{"formula": "Ba₂ZnCoO₂Te₂", "sg": "P3m1", "xc": "r2SCAN+rVV10", "V/N [Å^3/atom]": 25.1}
{"formula": "LaPdSn", "sg": "P-62m", "xc": "r2SCAN", "V/N [Å^3/atom]": 24.0}